First-principles data

- BaNbMnAs2 in I-4m2, No. 119: PET-OMat-S (machine-learned potential) elastic constant C44 36.74 GPa
- ordered InP0.8Sb0.2 in R3m, No. 160: PBEsol elastic constant C44 24.17 GPa
- TiSiC2 in P3m1, No. 156: PET-MAD-S 1.6 (machine-learned potential) elastic constant C44 95.48 GPa, Poisson's ratio (Hill average) 0.278, longitudinal speed of sound in a polycrystal 9.471 km/s, transverse speed of sound in a polycrystal 5.249 km/s, elastic Debye temperature 766.6 K
- MgSnAs2 in R3m, No. 160: SevenNet-l3i5 (machine-learned potential) elastic constant C44 10.78 GPa, Poisson's ratio (Hill average) 0.358, longitudinal speed of sound in a polycrystal 3.772 km/s, transverse speed of sound in a polycrystal 1.773 km/s, elastic Debye temperature 194.4 K
- Co3PdSi4 in R3: SevenNet-l3i5 (machine-learned potential) elastic constant C44 45.43 GPa, Poisson's ratio (Hill average) 0.391
- NbWC in P3m1: MACE-MPA-0 (machine-learned potential) elastic constant C44 43.90 GPa, Poisson's ratio (Hill average) 0.377, longitudinal speed of sound in a polycrystal 5.225 km/s, transverse speed of sound in a polycrystal 2.326 km/s, elastic Debye temperature 331.1 K
- InGaNAs in P3m1, No. 156: PET-OMat-S (machine-learned potential) elastic constant C44 26.56 GPa
- Cs2PbCdBr2Cl4 in P4/mmm: PET-OMat-S (machine-learned potential) elastic constant C44 5.73 GPa, highest zone-centre vibration of the computed cell 249.4 cm⁻¹
- HfNbAlC in P-3m1, No. 164: PET-OMAD-S (machine-learned potential) elastic constant C44 109.2 GPa
- Al4NiAg3 in R-3m, No. 166: SevenNet-0 (machine-learned potential) elastic constant C44 35.23 GPa, highest zone-centre vibration of the computed cell 308.3 cm⁻¹, energy of mixing from AlAg and AlNi in the R-3m structure 40.87 meV/atom, Poisson's ratio (Hill average) 0.391, longitudinal speed of sound in a polycrystal 4.855 km/s, transverse speed of sound in a polycrystal 2.053 km/s
- IrCuAl2 in P6_3mc, No. 186: PET-OMat-S (machine-learned potential) elastic constant C44 33.19 GPa
- Al2NP in R3m, No. 160: PET-OMat-S (machine-learned potential) elastic constant C44 55.27 GPa
- In2AlAs2Sb in P3m1, No. 156: MACE-MPA-0 (machine-learned potential) elastic constant C44 18.48 GPa, Poisson's ratio (Hill average) 0.312, Vickers hardness (empirical estimate) 3.249 GPa, longitudinal speed of sound in a polycrystal 3.994 km/s, transverse speed of sound in a polycrystal 2.089 km/s, elastic Debye temperature 224.8 K
- Fe3PtPd2 in P4/mmm, No. 123: EAM (force field) elastic constant C44 87.16 GPa, Poisson's ratio (Hill average) 0.361, longitudinal speed of sound in a polycrystal 4.634 km/s, transverse speed of sound in a polycrystal 2.161 km/s, elastic Debye temperature 306.8 K
- ordered In0.8Al0.2As in R3m, No. 160: PET-MAD-S 1.6 (machine-learned potential) elastic constant C44 23.63 GPa
- ordered NaTa0.5Nb0.5O3 in R3, No. 146: MACE-MPA-0 (machine-learned potential) elastic constant C44 47.30 GPa, highest zone-centre vibration of the computed cell 905.9 cm⁻¹, Poisson's ratio (Hill average) 0.278, longitudinal speed of sound in a polycrystal 5.802 km/s, transverse speed of sound in a polycrystal 3.216 km/s, elastic Debye temperature 460.8 K
- Tl2ZnGeSe4 in I-42m: PET-OMAD-S (machine-learned potential) elastic constant C44 11.39 GPa
- Rb2AgBiBr6 in P4/mmm, No. 123: PET-OMAD-S (machine-learned potential) elastic constant C44 1.23 GPa, highest zone-centre vibration of the computed cell 148.7 cm⁻¹
- ilmenite-type ZnSiO3 in R-3: rigid-ion Morse (force field) elastic constant C44 64.14 GPa, Poisson's ratio (Hill average) 0.321
- Al5GaN6 in P31m, No. 157: MACE-MPA-0 (machine-learned potential) elastic constant C44 97.01 GPa, Poisson's ratio (Hill average) 0.247, Vickers hardness (empirical estimate) 16.36 GPa, longitudinal speed of sound in a polycrystal 9.357 km/s, transverse speed of sound in a polycrystal 5.424 km/s, elastic Debye temperature 809.5 K
- MoNi in P4/nmm, No. 129: EAM (force field) (remark: doubtful: it relaxed to a cell whose proportions differ from the given one's by over 8%) elastic constant C44 93.43 GPa, Poisson's ratio (Hill average) 0.286, longitudinal speed of sound in a polycrystal 5.271 km/s, transverse speed of sound in a polycrystal 2.883 km/s, elastic Debye temperature 398.9 K
- ordered AlAs0.75Sb0.25 in R3m, No. 160: PET-MAD-S 1.6+D3(BJ) (machine-learned potential) elastic constant C44 32.51 GPa, Poisson's ratio (Hill average) 0.266, Vickers hardness (empirical estimate) 5.432 GPa, longitudinal speed of sound in a polycrystal 5.372 km/s, transverse speed of sound in a polycrystal 3.033 km/s, elastic Debye temperature 347.6 K
- Ti5NbRu6 in I4/mmm, No. 139: SevenNet-0 (machine-learned potential) elastic constant C44 39.63 GPa, Poisson's ratio (Hill average) 0.404
- ordered Ta0.5Nb0.5P in P-6m2, No. 187: MACE-MPA-0 (machine-learned potential) elastic constant C44 142.6 GPa, Poisson's ratio (Hill average) 0.254, longitudinal speed of sound in a polycrystal 6.080 km/s, transverse speed of sound in a polycrystal 3.491 km/s, elastic Debye temperature 463.2 K